Computed values

| Crystal | System | Theory | Remark | E<sub>des</sub> of the gaseous product [eV] |
|---|---|---|---|---|
| a-SiO<sub>2</sub> surface at a coverage of 4.1 F nm⁻² | etch step (*O)SiF3 + CH3F(g) → *OCH3 + SiF4(g) (CH3F breaking the last Si-O back bond; once the site has reacted with 1 HF), initial d(Si-F) = 1.56, 1.57, 1.57 Å and d(Si-O) = 1.61 Å at the reacting Si, 1.61 Å bond broken, cell area 1.45 nm² | RPBE//r2SCAN+rVV10 | not checked against measurements; a better way to the gas may need less; one patch of a glass that a learned potential made; one site of one small amorphous model; the surface is metastable, as it has a lower form | -0.18 |